* NaCaIrH6 (F-43m): DD-PBE0 calculated widest DOS gap near the Fermi level EF 5.738 eV, calculated electronic gap between occupied and empty levels 5.738 eV
* trigonal Ge6SSe3Te2 (P3m1), P-on-Te substitution (site 2 of 2), 1 in 6: r2SCAN calculated widest DOS gap near the Fermi level EF 0.310 eV, calculated electronic gap between occupied and empty levels 0.000 eV
* hexagonal CdS (P6_3mc), neutral Cd interstitial, 32-atom cell: MN12-SX calculated widest DOS gap near the Fermi level EF 1.004 eV, calculated electronic gap between occupied and empty levels 0.296 eV [measured: undoped CdS (phase not stated): band gap 2.42 eV (direct, bulk)]
* tetragonal AuLa2LiO2Se2 (P-4m2): HSE06 calculated widest DOS gap near the Fermi level EF 2.173 eV, calculated electronic gap between occupied and empty levels 2.173 eV